Simulation summary

Task: estimate the PBEsol on rescaled r²SCAN geometries result for B trapped at a vacancy of Al in Ni2Al3 [P-3m1] (the lowest of the inequivalent Al sites, B next to 6 Ni and 6 Al, including the vacancy's formation, B taken from α-rhombohedral B, removed Al referred to the pure element) (remark: not checked against measurements).
Answer: solution energy E_sol excluding zero-point energy 1.96 eV

Q: What does LAK on r²SCAN geometries give for a Ga atom (bonded to 5 O; to 4 O without the defect; 2.56 Å from the defect) at interstitial H (charge -1; as a hydroxyl; nearest metals Ga at 2.5 Å, Ga at 2.6 Å, Ga at 3.1 Å, Ga at 3.1 Å and Ga at 3.2 Å) in amorphous form of Ga₂O₃ (remark: such values missed their lab check; a learned potential made the glass; metals trap two of the electrons; includes a lasting rearrangement of the glass)?
A: The ⁷¹Ga C_Q is -16.8 MHz.

Q: What does ωB97X-D3(BJ) give for the reactant complex of the gas-phase protolysis Mo((CH3)3CN)2(N(CH3)2)2 + H2O2 → Mo((CH3)3CN)2(N(CH3)2)(OOH) + HN(CH3)2 (singlet)?
A: The S − ΣS(free reactants) at 298 K, 1 bar is -166.6 J/(mol K) and the q_Hirshfeld (first reactant fragment) is 0.07 e.

Q: What does DD-r²SCAN give for Be at the Zr position (Be_Zr) in monoclinic zirconia (net spin 0 μB at charge 0 and 1 μB at charge -1, in a metastable form at charge 0) (remark: it has rearranged away from the named sites; the same atoms are lower as another defect; a lower electronic state was found; one charge is never the lowest (negative U); such values missed their lab check)?
A: The lattice relaxation energy in charge state 0, starting from the relaxed structure of charge state -1 is 2.42 eV, the S (q = 0, from the q = -1 geometry) is 38, the effective phonon energy at charge 0, 0/-1 configuration coordinate is 62 meV and the effective phonon energy at charge -1, 0/-1 configuration coordinate is 37 meV.

Task: estimate the r2SCAN result for Te-substituted InN (P63mc, N-site dopant fraction 1.39%, dopant density 4.5×10²⁰ cm⁻³) (periodic array of neutral dopants, at the undoped r2SCAN lattice, no spin-orbit coupling) (remark: the same calculation in HSE06 missed its lab check).
Answer: blue shift of the absorption edge of the undoped host at the same electron concentration in jellium 1.351 eV, optical effective mass of the undoped host with the same number of electrons added in a jellium background 0.334 m₀ and unscreened plasma energy Ep of the undoped host with an equal conduction-electron density on a uniform positive background 1.36 eV

Task: estimate the ωB97X-D3(BJ) result for gaseous Co(CO)2(NO)(NMe3)⁺ (doublet, cation of: dicarbonyl(nitrosyl)(trimethylamine)cobalt).
Answer: max. bond angle C-Co-N 109 deg and N-Co-N bond angle 134 deg

Task: estimate the HSE06 result for Co at the Al position (Co_Al) in luzonite-type Ga₀.₇₅Al₀.₂₅As (an ordered alloy) (remark: a further charge may be stable; this method missed its lab check).
Answer: maximum stable charge state 0.00 e and lowest value of q among the stable charge states -1 e

Q: What does r2SCAN give for the 12 O atoms (those within 4 Å of the defect) at an O vacancy holding one H (charge +1; as H on metal; the missing O was bonded to 2 In and 2 Zn; nearest metals Zn at 1.7 Å, In at 2.0 Å, In at 2.6 Å, Zn at 2.8 Å and Zn at 3.0 Å) in amorphous In-Ga-Zn-O (In:Ga:Zn = 5:1:6) (remark: not checked against measurements; a learned potential made the glass; without the cell's charged background, about 0.2 eV higher per unit of positive charge)?
A: The initial-state contribution to the mean oxygen 1s binding-energy shift from the same atoms in the absence of the defect is 0.06 eV.

Task: estimate the PBEsol on HSE06 geometries result for Hg on Si's site in 4H-SiC [P63mc] (4H polytype, charge -1, spin 1/2, on the hexagonal site of Si, about C1 symmetry, nucleus: Si with 4 C at 1.84 to 1.90 Å, 1.84 Å from the atom with the most spin, mean of 2 alike).
Answer: local spin population from Voronoi analysis 0.005 electrons

Q: What does RPBE-D3//r²SCAN+rVV10 give for W(CO)₆ on the fluorinated rutile SnO₂(110) surface carrying 4.7 terminal and 4.7 bridging F atoms per nm² (coverage 0.78 per nm², intact) (remark: not checked against measurements; the gap nearly closes, so it's sensitive to the cell and method; depends on the slab's thickness)?
A: The adsorption energy, negative when adsorption is favourable is -0.67 eV.

Q: What does HSE06 on r²SCAN geometries give for an In atom (bonded to 5 O; to 6 O without the defect; 2.52 Å from the defect) at an O vacancy holding two H (charge 0; as two H on metals; the missing O was bonded to 1 In, 1 Ga and 2 Zn; nearest metals Ga at 1.6 Å, Zn at 1.9 Å, In at 2.5 Å, Zn at 2.7 Å and Zn at 3.4 Å) in amorphous In-Ga-Zn-O (In:Ga:Zn = 4:2:3) (remark: such values missed their lab check, which had only other elements; a learned potential made the glass; the sign means little, as η is near 1)?
A: The ¹¹⁵In NQCC (C_Q) is -269 MHz.

Q: What does r²SCAN ΔSCF give for a Zn atom (with a share of the trapped electrons; neighbours O at 2.03, 2.08 and 2.10 Å; nearest metal Zn at 2.44 Å; 1.54 Å from the defect) at an O vacancy (charge 0; the missing O was bonded to 4 Zn; nearest metals Zn at 1.5 Å, Zn at 1.7 Å, Zn at 2.4 Å, Zn at 2.9 Å and Zn at 3.0 Å) in amorphous Ga-Zn oxide (Ga:Zn = 1:5) (remark: not checked against measurements; a learned potential made the glass; includes a lasting rearrangement of the glass)?
A: The ΔBE(Zn 2p) relative to the Zn mean in the defect-free film is -0.19 eV.